Computed values

Task: estimate the MACE-MPA-0 (machine-learned potential) result for HfTiMoN3 in Pm.
Answer: elastic Debye temperature 495.2 K

Q: What does r2SCAN+SOC give for the (100) surface of alpha-ThSi2-type LaSi2 in I41/amd (8.5 Å film) (remark: doubtful: it includes the strain energy of another functional's geometry)?
A: The surface energy is 1.09 J/m2.